Simulation summary

DD-PBE0 on HSE06 geometries gives Co on Al's site in wurtzite AlN [P63mc] (charge -1, spin 3/2, about C3v symmetry, nucleus: N with 3 Al at 1.84 Å and 1 Co at 2.03 Å, 2.03 Å from the atom with the most spin) an isotropic ¹⁴N hyperfine coupling a of 3.67 MHz, an axial ¹⁴N hyperfine coupling b (A∥ = a + 2b) of 0.79 MHz, a quadrupole coupling eQVzz/h of ¹⁴N of 0.27 MHz and a net spin on the atom (in its Voronoi cell) of 0.058 electrons.